First-principles data

Formula; Space group; Method; Remark; Mixing enthalpy with respect to Pm-3m SrPb3 and Pm-3m SrSn3 [meV per atom]
PbSn2Sr; P4/mmm; MACE-MPA-0 (machine-learned potential); doubtful: the cell and its end members may not have kept one structure; 1.676